[DFT (PBEsol)] FrSnAs in P63mc, (10-10) surface, 3.7 Å film: electron affinity = 3.2 eV
[r2SCAN meta-GGA] Ni3GeSi in P-6m2, (11-20) surface, 11.4 Å film: density of states within about 0.2 eV of the Fermi level = 0.511 states/eV per atom
[DFT (PBEsol)] Ge2SnTe4 in C2/m, (110) surface, 15.5 Å film: surface energy = 0.3 J/m2
[r2SCAN meta-GGA] ZrGe3 (zirconium germanide) in Cmcm, (001) face, 11.5 Å slab: work function = 4.4 eV